* B-Ta2O5 (C2/c), interstitial N: r²SCAN with HSE06 band edges trap level E_t − E_v (-/0) 2.92 eV, trap depth E_c − E_t (-/0) 1.77 eV, trap level E_t − E_v (3-/-) 3.58 eV, trap depth E_c − E_t (3-/-) 1.11 eV